Computed values

We ran B3LYP-D4/C-PCM with 12 explicit outer waters on [Sn(C3H4N2)(H2O)3]2+ in water (seesaw, singlet, ligand bound by 1 ring N, protonated at ring N; ligand, in any protonation state: imidazole) and found that its mean coordination bond length ⟨Sn–N(ring)⟩ is 2.252 Å, its ⟨r(Sn–OH2)⟩ is 2.432 Å, its hydrogen-bond number NHB (donor: solute, acceptor: outer waters) is 6 and its number of hydrogen bonds donated to the solute by outer-shell water molecules is 2.